First-principles data

[PBEsol] MgAg2SiSe2S2 [Pc]: arithmetic mean of the Voigt and Reuss shear moduli = 15.61 GPa, aggregate Young's modulus Y (VRH) = 42.83 GPa, max. Γ phonon freq. (computed cell) = 505.2 cm-1, E_mix (ref. MgAg2SiSe4 and MgAg2SiS4, both Pmn21) = 3.682 meV/atom, isotropic Poisson ratio (VRH) = 0.372, polycrystalline P-wave velocity = 4.128 km s⁻¹
[HSE06] ordered Mg2PdSn0.5Ge0.5 [No. 187]: computed electronic band gap = 0.00 eV